Computed values

Within hybrid DFT (HSE06), V_Ga near the interface of an Al₂O₃ layer on the As-terminated In₀.₅Ga₀.₅As(001) surface (2.4 Å from interface 1 toward the In₀.₅Ga₀.₅As bulk, top As-terminated (001) In₀.₅Ga₀.₅As/Al₂O₃ boundary, bonds to 4 As) (remark: one site in one model; one charge is only metastable; includes a wider rearrangement of the stack; the carrier is trapped on other atoms nearby; not converged with the cell's size; this method missed its lab check) is found to have an energy of the -1/-2 transition level relative to the valence-band edge of In₀.₅Ga₀.₅As of 0.95 eV, a depth of the (-1/-2) level below the In₀.₅Ga₀.₅As conduction band minimum of -0.43 eV, a thermodynamic charge-state transition energy (-1/-2) measured from the valence band top of amorphous Al₂O₃ of 5.02 eV, a thermodynamic transition level (-1/-2), energy below the conduction band minimum of amorphous Al₂O₃ of 0.42 eV, an energy of the -2/-3 transition level relative to the valence-band edge of In₀.₅Ga₀.₅As of 0.59 eV and a depth of the (-2/-3) level below the In₀.₅Ga₀.₅As conduction band minimum of -0.07 eV.